Simulation summary

When the reaction O-H* + Hf(OiPr)4 → O-Hf(OiPr)3* + iPrOH (Hf(OiPr)4 = tetraisopropoxohafnium) at a full inhibitor layer of bis(dimethylamino)dimethylsilane (bound by SiMe2(NMe2)2 + H* → SiC4H12N* + C2H7N; 2.1 per nm²) on amorphous SiO2 with 4.1 OH/nm² (lateral cell area: 1.45 nm²) is calculated with ωB97M-V//r2SCAN+rVV10 (remark: not checked against measurements; an unconfirmed saddle; one patch of a glass that a learned potential made; the slab has a lower form), the transition-state energy (relative to the separated reactants) is -0.49 eV, the activation barrier (from the adsorbed state) is 0.76 eV and the shift of the transition-state energy by the inhibitor (inhibited less uninhibited surface, each at its best site) is 0.77 eV.